Computed values

HSE gives a pair made of a Li-on-Zn substitution and an O-site vacancy in wurtzite zinc monoxide (charge 0, spin 1/2, about Cs symmetry, nucleus: Zn with 3 O at 1.94 to 1.95 Å, with the most spin, mean of 2 alike) (remark: this charge is never the stable one; the isotropic part lacks core polarization) an isotropic ⁶⁷Zn hyperfine coupling a of 120 MHz and an axial ⁶⁷Zn hyperfine coupling b (A∥ = a + 2b) of 6.97 MHz.